DFT results

Calculations on Ca3Au3In (Pnma) with r2SCAN+rVV10 yield an elongation of the Wulff shape of 1.06, a degree of flatness of the equilibrium particle shape of 1.02, a Wulff area fraction of the main facet family of 21 %, an area-averaged γ of the equilibrium crystal shape (ECS) of 0.98 J m⁻², a formation energy E_f of 5 nm NPs of -0.612 eV/atom and a Wulff shape sphericity Ψ of 0.97.
Calculations on InSn2Te3 (P-3m1) with r2SCAN+rVV10 yield an elongation of the Wulff shape of 1, a degree of flatness of the equilibrium particle shape of 1.02, a Wulff area fraction of the main facet family of 33 %, an area-averaged γ of the equilibrium crystal shape (ECS) of 0.37 J m⁻², a formation energy E_f of 5 nm NPs of -0.215 eV/atom and a Wulff shape sphericity Ψ of 0.95.
With r2SCAN, we obtain for Sc3SnB (Pm-3m) an elongation of the Wulff shape of 1, a degree of flatness of the equilibrium particle shape of 1, a Wulff area fraction of the main facet family of 52 %, an area-averaged γ of the equilibrium crystal shape (ECS) of 1.537 J m⁻², a formation energy E_f of 5 nm NPs of -0.438 eV/atom and a Wulff shape sphericity Ψ of 0.93.
Calculations on Sc4Al2O (I4/mmm) with r2SCAN+rVV10 yield an elongation of the Wulff shape of 1, a degree of flatness of the equilibrium particle shape of 1.47, a Wulff area fraction of the main facet family of 33 %, an area-averaged γ of the equilibrium crystal shape (ECS) of 1.335 J m⁻², a formation energy E_f of 5 nm NPs of -0.943 eV/atom and a Wulff shape sphericity Ψ of 0.92.
Calculations on Ba5Si8O21 (C2/c) with r2SCAN+rVV10 yield an elongation of the Wulff shape of 1.005, a degree of flatness of the equilibrium particle shape of 1.19, a Wulff area fraction of the main facet family of 27 %, an area-averaged γ of the equilibrium crystal shape (ECS) of 1.08 J m⁻², a formation energy E_f of 5 nm NPs of -3.092 eV/atom and a Wulff shape sphericity Ψ of 0.90.
Calculations on K5ScO4 (Pmmn) with r2SCAN+rVV10 yield an elongation of the Wulff shape of 1, a degree of flatness of the equilibrium particle shape of 1.34, a Wulff area fraction of the main facet family of 38 %, an area-averaged γ of the equilibrium crystal shape (ECS) of 0.49 J m⁻², a formation energy E_f of 5 nm NPs of -1.881 eV/atom and a Wulff shape sphericity Ψ of 0.899.
With r2SCAN+rVV10, we obtain for Sc2BiTe (Pbcm) an elongation of the Wulff shape of 1.08, a degree of flatness of the equilibrium particle shape of 1.03, an area-averaged γ of the equilibrium crystal shape (ECS) of 0.953 J m⁻², a formation energy E_f of 5 nm NPs of -0.931 eV/atom and a Wulff shape sphericity Ψ of 0.95.
Calculations on Sc8HfN6 (R-3) with r2SCAN+rVV10 yield an elongation of the Wulff shape of 1, a degree of flatness of the equilibrium particle shape of 1.133, an area-averaged γ of the equilibrium crystal shape (ECS) of 1.64 J m⁻² and a formation energy E_f of 5 nm NPs of -1.591 eV/atom.
Calculations on TiPt8 (I4/mmm) with r2SCAN yield an elongation of the Wulff shape of 1.11, a degree of flatness of the equilibrium particle shape of 1, a Wulff area fraction of the main facet family of 51 %, an area-averaged γ of the equilibrium crystal shape (ECS) of 1.94 J m⁻², a formation energy E_f of 5 nm NPs of -0.253 eV/atom and a Wulff shape sphericity Ψ of 0.94.
Calculations on NpH3CPO5 (P-1) with r2SCAN+rVV10 yield an elongation of the Wulff shape of 1.14, a degree of flatness of the equilibrium particle shape of 6.35, a Wulff area fraction of the main facet family of 73 % and a formation energy E_f of 5 nm NPs of -1.787 eV/atom.
With r2SCAN, we obtain for IrBe (Pm-3m) an elongation of the Wulff shape of 1, a degree of flatness of the equilibrium particle shape of 1, an area-averaged γ of the equilibrium crystal shape (ECS) of 2.747 J m⁻², a formation energy E_f of 5 nm NPs of -0.353 eV/atom and a Wulff shape sphericity Ψ of 0.97.
Calculations on Zn2TeSe (P-4m2) with r2SCAN+rVV10 yield an elongation of the Wulff shape of 1, a degree of flatness of the equilibrium particle shape of 1.01, a Wulff area fraction of the main facet family of 67 %, an area-averaged γ of the equilibrium crystal shape (ECS) of 0.46 J m⁻², a formation energy E_f of 5 nm NPs of -0.560 eV/atom and a Wulff shape sphericity Ψ of 0.91.
Calculations on Sr2NbO4 (I4/mmm) with r2SCAN+rVV10 yield an elongation of the Wulff shape of 1.01, a degree of flatness of the equilibrium particle shape of 1, an area-averaged γ of the equilibrium crystal shape (ECS) of 1.068 J m⁻² and a formation energy E_f of 5 nm NPs of -2.978 eV/atom.
Calculations on Lu5Pd2Bi (I4/mcm) with r2SCAN+rVV10 yield an elongation of the Wulff shape of 1, a degree of flatness of the equilibrium particle shape of 1.15, a Wulff area fraction of the main facet family of 17 %, an area-averaged γ of the equilibrium crystal shape (ECS) of 1.33 J m⁻², a formation energy E_f of 5 nm NPs of -0.489 eV/atom and a Wulff shape sphericity Ψ of 0.97.
Calculations on Sc5AsSe4 (Immm) with r2SCAN+rVV10 yield an elongation of the Wulff shape of 1.01, a degree of flatness of the equilibrium particle shape of 1, an area-averaged γ of the equilibrium crystal shape (ECS) of 0.708 J m⁻², a formation energy E_f of 5 nm NPs of -1.685 eV/atom and a Wulff shape sphericity Ψ of 0.81.
Calculations on ZnMnTeO6 (P-31c) with r2SCAN yield an elongation of the Wulff shape of 1, a degree of flatness of the equilibrium particle shape of 2.17, a Wulff area fraction of the main facet family of 59 %, an area-averaged γ of the equilibrium crystal shape (ECS) of 0.94 J m⁻², a formation energy E_f of 5 nm NPs of -1.426 eV/atom and a Wulff shape sphericity Ψ of 0.84.